Computed values

PBE+D3 run on KNaH2Te2 (Pm), +2.4% uniaxial strain along [010] finished: effective mass of electrons = 0.32 m₀
PET-MAD-S 1.6 (machine-learned potential) run on SnSi5 (P3m1), +2.4% shear deformation between [0001] and [11-20] (remark: without LO-TO splitting) finished: top zone-centre optical mode = 493 1/cm
rev-vdW-DF2 run on AlInP2 (P3m1) finished: effective mass of electrons = 0.36 m₀
r2SCAN+rVV10 run on ZrPb2GeO6 (Amm2) finished: bulk modulus B = 111 GPa
PBE run on YTaO4 (yttrium orthotantalate) (P21), under biaxial strain of +0.8% in the (001) plane finished: effective mass of electrons = 1.46 m₀
MACE-MPA-0 (machine-learned potential) run on Nb4As2O (P-6m2) finished: lowest q = 0 optical phonon frequency ν_opt (minus sign if imaginary) = -29.61 1/cm
PET-OMAD-S (machine-learned potential) run on GaSc4N5 (I4/mmm) finished: lowest q = 0 optical phonon frequency ν_opt (minus sign if imaginary) = 53.23 1/cm
PBEsol run on FeRuTi2O6 (R3), -2.25% strain applied along the [11-20] axis finished: E(ε) − E(0) = 1.585 meV atom⁻¹, uniaxial normal stress (compression negative) = -2.452 GPa